Calculated properties

Task: estimate the r²SCAN+rVV10//rev-vdW-DF2 result for the surface reaction CH2C(O)CHC(CH)O_ads → CHC(O)CHC(CH)O_ads + H_ads on single-crystal Ir(100) (remark: the same calculation in rev-vdW-DF2 missed its lab check).
Answer: intrinsic activation energy of the surface step, from the adsorbed reactant 0.59 eV

Q: What does RPBE//rev-vdW-DF2 give for the reaction Ru(Me-amd)2(CO)2* → Ru(Me-amd)2(CO)* + CO* on Ru(0001) precovered with 5.7 NH per nm² (1.59 nm² cell, Me-amd: N,N'-dimethylacetamidinate) (remark: the reactant is unbound in this method, so this means little)?
A: The intrinsic activation energy of the surface step, from the adsorbed reactant is 0.25 eV.